r2SCAN-D4//ωB97X-D3(BJ) run on gas-phase ion-pair formation e⁻ + InH(NMe2) → In(NMe2)⁺ + H⁻ + e⁻ (remark: not checked against measurements) finished: 0 K thermochemical limit for the reaction = 7.28 eV
ωB97M-V//ωB97X-D3(BJ) run on gas-phase dissociative electron attachment e⁻ + ZrCpH2 → ZrH2 + Cp⁻ (remark: not checked against measurements) finished: 0 K thermochemical limit for the reaction = 2.93 eV
CCSD(T)//ωB97X-D3(BJ) run on gas-phase EI fragmentation pathway CFClI2 + e⁻ → CFI2 + Cl⁺ + 2e⁻ finished: 0 K thermochemical limit for the reaction = 15.99 eV
B2GP-PLYP-D3(BJ)//ωB97X-D3(BJ) run on the gas-phase dissociative electron attachment e⁻ + W(NH2)2 → W(NH2) + NH2⁻ (remark: not checked against measurements; a ground state's spin is unsure) finished: 0 K thermochemical limit for the reaction = 3.32 eV
B2GP-PLYP-D3(BJ)//ωB97X-D3(BJ) run on gas-phase dissociative ionization e⁻ + GeF4(thf) → GeF3(thf)⁺ + F + 2 e⁻, thf: tetrahydrofuran (remark: not checked against measurements) finished: 0 K thermochemical limit for the reaction = 11.83 eV
PBE0-D3(BJ)//ωB97X-D3(BJ) run on gas-phase EI fragmentation pathway CuCl(NH2) + e⁻ → Cu(NH2) + Cl⁺ + 2e⁻ (remark: not checked against measurements; the double hybrid and the other functionals disagree) finished: 0 K thermochemical limit for the reaction = 16.62 eV
r2SCAN-D4//ωB97X-D3(BJ) run on gas-phase dissociative ionization e⁻ + Si(vinyl)F → Si(vinyl) + F⁺ + 2 e⁻ (remark: not checked against measurements) finished: 0 K thermochemical limit for the reaction = 23.63 eV
ωB97M-V//ωB97X-D3(BJ) run on the gas-phase dissociative ionization e⁻ + Ir(C5Me5)(CO) → Ir(CO)⁺ + C5Me5 + 2 e⁻ (remark: not checked against measurements; a ground state's spin is unsure) finished: 0 K thermochemical limit for the reaction = 11.68 eV
PBE0-D3(BJ)//ωB97X-D3(BJ) run on gas-phase ion-pair formation e⁻ + Hf(MeCp) → Hf⁺ + MeCp⁻ + e⁻ (remark: not checked against measurements; an atom's spin-orbit lowering may be too small) finished: 0 K thermochemical limit for the reaction = 9.24 eV
PBE0-D3(BJ)//ωB97X-D3(BJ) run on gas-phase ion-pair formation e⁻ + Ti(NEt2) → Ti⁻ + NEt2⁺ (rearranged) + e⁻ (remark: not checked against measurements; a ground state's spin is unsure) finished: 0 K thermochemical limit for the reaction = 7.86 eV
ωB97M-V//ωB97X-D3(BJ) run on the gas-phase dissociative electron attachment e⁻ + SiH3CH2SiH2Me → SiH2Me + CH2SiH3⁻, parent molecule: 1,3-disilabutane (remark: not checked against measurements) finished: 0 K thermochemical limit for the reaction = 2.83 eV
r2SCAN-D4//ωB97X-D3(BJ) run on the gas-phase dissociative ionization e⁻ + GaO(OH) → Ga(OH) + O⁺ + 2 e⁻ (remark: not checked against measurements) finished: 0 K thermochemical limit for the reaction = 17.07 eV